LDA predicts that the (11-20) surface plane of MoRu intermetallic [No. 187] (slab thickness = 8.2 Å) has an average DOS within approximately ±0.2 eV of the Fermi level of 0.986 states/eV per atom.

PBE predicts that the (001) surface plane of V₂WGe₆ (vanadium tungsten germanide) [No. 21] (slab thickness = 19.9 Å) has an average DOS within approximately ±0.2 eV of the Fermi level of 0.716 states/eV per atom.

PBE+D3(BJ) predicts that a 2D sheet of Sn₂TeS₂Se [No. 8] (2 layers thick) has an average DOS within approximately ±0.2 eV of the Fermi level of 0.127 states/eV per atom.

RPBE gives the (111) surface plane of L12 AgPt₃ [No. 221] (slab thickness = 4.5 Å) an average DOS within approximately ±0.2 eV of the Fermi level of 1.242 states/eV per atom.